Calculated properties

formula	space group	system	method	remark	formation energy with Fermi level in mid gap [eV]
Sr2P6O17	P21	O vacancy, site 2a at 0.46 0.52 0.56, in the growth that favours it most	r²SCAN with HSE06 band edges	further charges may be stable	1.11